First-principles data

We ran r2SCAN on the (0001) surface of La5Pb3 (P63/mcm) (ending in half a plane of La over La3Pb3) and found that its surface energy per unit area is 0.73 J m-2.

When wolframite-type ScTaO4(001) surface (O-terminated, with O and ScTa beneath) is calculated with r2SCAN, the surface energy per unit area is 1.57 J m-2.

We ran r2SCAN on Y2Co(10-1) surface (C2/m) (Y-terminated, with Y and Co beneath) and found that its surface energy per unit area is 0.95 J m-2.

When NiPt3(100) surface (P4/mmm) (terminated by a half-occupied layer of Pt, with NiPt beneath) is calculated with r2SCAN, the surface energy per unit area is 2.07 J m-2.

We ran r²SCAN+rVV10 on the (0001) surface of TeSe2 (R-3m) (ending in Se over Te) and found that its surface energy per unit area is 0.11 J m-2.

When CaPtGe2(001) surface (Cmcm) (terminated by a half-occupied layer of CaGe2, with Ge beneath) is calculated with r2SCAN, the surface energy per unit area is 1.18 J m-2.

We ran r²SCAN+rVV10 on BaGaAlSe4(100) surface (P4/nbm) (terminated by 2 Se, with BaGaAl beneath) and found that its surface energy per unit area is 0.37 J m-2.

When Ba2Mg17(10-11) surface (R-3m) (terminated by a half-occupied layer of Mg, with BaMg2 beneath) is calculated with r2SCAN, the surface energy per unit area is 0.66 J m-2.

We ran r2SCAN on parkerite-type Ni3Bi2S2(001) surface (NiS2-terminated, with Bi beneath) and found that its surface energy per unit area is 0.25 J m-2.

When LaPd2Ge2(001) surface (I4/mmm) (terminated by a half-occupied layer of La, with Ge beneath) is calculated with r2SCAN, the surface energy per unit area is 1.30 J m-2.

We ran r2SCAN on Mg13Al14(100) surface (Im-3m) (Al-terminated, with 4 Al beneath) and found that its surface energy per unit area is 0.88 J m-2.

We ran r2SCAN on the (001) surface of α-Cu2P2O7 (C2/c) (ending in Cu over 2 O) and found that its surface energy per unit area is 0.69 J m-2.

When ordered Zr1.5Ti0.5Bi(001) surface (Immm) (Zr-terminated, with Bi beneath) is calculated with r2SCAN, the surface energy per unit area is 0.93 J m-2.

We ran r2SCAN on Ni2Si(10-10) surface (P-62m) (Ni-terminated, with Si, Ni and Ni2Si beneath) and found that its surface energy per unit area is 2.29 J m-2.

We ran r2SCAN on NiCoAsO6(10-10) surface (P-31c) (terminated by AsO2 (out of CoAsO4), with CoO2 (out of CoAsO4) and Ni2O4 beneath) and found that its surface energy per unit area is 1.20 J m-2.

We ran r²SCAN+rVV10 on CeTeCl(101) surface (Pnma) (Cl-terminated, with Ce beneath) and found that its surface energy per unit area is 0.67 J m-2.

We ran r2SCAN on the (001) surface of NiPt3Si4 (P21/m) (ending in Si over Pt, Pt, Si, Si and Ni) and found that its surface energy per unit area is 1.38 J m-2.

We ran r2SCAN on the (101) surface of Mg4In2N (I41/amd) (ending in In over Mg, In and Mg) and found that its surface energy per unit area is 0.95 J m-2.

We ran r2SCAN on a (0001)-oriented surface of indium β-alumina (InAl11O17) (terminated by a half-occupied layer of InO, with Al beneath) and found that its surface energy per unit area is 1.09 J m-2.

We ran r2SCAN on the (10-10) surface of GdZnGa (P63/mmc) (ending in half a plane of Gd over ZnGa) and found that its surface energy per unit area is 1.63 J m-2.

When RbTaV2O8(100) surface (Pnma) (O-terminated, with 2 O beneath) is calculated with r2SCAN, the surface energy per unit area is 0.60 J m-2.

We ran r2SCAN on Y3Ag2Al7(10-11) surface (R-3m) (terminated by a half-occupied layer of Y, with Al beneath) and found that its surface energy per unit area is 1.39 J m-2.

When the (130) surface of Ti2GeSi3 (C2221) (ending in Ti2GeSi3 over Ti2GeSi3) is calculated with r2SCAN, the surface energy per unit area is 1.74 J m-2.

We ran r2SCAN on CaIrSi3(100) surface (I4mm) (CaIrSi3-terminated, with CaIrSi3 beneath) and found that its surface energy per unit area is 1.15 J m-2.